Compound  Space group  Theory  Theoretical band gap of the monolayer [eV]
trigonal HfW2O8  P-3m1, #164  HSE06  5.43